DFT results

[LDA] Al3GaP4 (space group Cc): theoretical minimum direct energy gap = 1.508 eV
[PET-OMAD-S (machine-learned potential)] GaO6Sc3 (space group R3): volume = 11.1 Å³ per atom
[GGA-PBE] sulfur (S) (space group P3121): density ρ = 1.565 g/cm3, average nearest-neighbor distance = 2.071 Å, cell length a = 5.172 Å, unit-cell edge length c = 4.406 Å, mean bond length between the S site and its 2 nearest neighbours = 2.071 Å; vs measured: S (rhombic α, Fddd): density 2.07 g/cm³ (293 K)
[GGA-PBE] TiWO5 (space group Pmc21), -1% biaxial strain in the (001) plane: d_max from W to its first coordination shell = 1.945 Å, out-of-plane strain normal to (001) = 0.272 %
[PW91] MgRuP2 (space group R3m), at 3 GPa: electronic DOS in a window of about ±0.2 eV centered on the Fermi energy = 0.839 states/eV per atom, mean carrier speed at the Fermi energy = 3.466 10⁵ m/s
[GGA-PBE] BBaMn4 (space group Pnma): maximum local spin moment = 3.260 Bohr magnetons
[GGA-PBE] C3Si2Zr (space group P3m1): formation energy from the elements = -0.10 eV atom⁻¹
[PBEsol+U] VAlS3 (space group R32): volume = 17.4 Å³ per atom
[r²SCAN+rVV10] Cl4MnNi, two-dimensional (2D) nanosheet: maximum local spin moment = 4.423 Bohr magnetons
[GGA-PBE] CdHg4S5 (space group I-4m2): formation energy from the elements = -0.23 eV atom⁻¹
[GGA-PBE] NiPtRu6Si4 (space group Pm): electronic DOS in a window of about ±0.4 eV centered on the Fermi energy = 0.800 states/eV per atom
[GGA-PBE] Ba2O6PbZr (space group P4/mmm), +3% biaxial strain in the (001) plane, other dimensions held (remark: doubtful): strain energy per atom = 23.63 meV atom⁻¹
[vdW-DF2] ScInAlN3 (space group C2/m): effective mass of electrons = 0.21 mₑ
[r²SCAN] PtS4Ti (space group P2/m): directionally averaged hole effective mass (harmonic mean) = 0.477 mₑ
[PBEsol+D3(BJ)] K4S4Sn (space group P-43m), +1.5% biaxial strain in the (001) plane: effective mass of electrons = 0.44 mₑ
[LDA] MgO6ReSr2 (space group Fm-3m) (remark: doubtful): formation energy from the elements = -2.86 eV atom⁻¹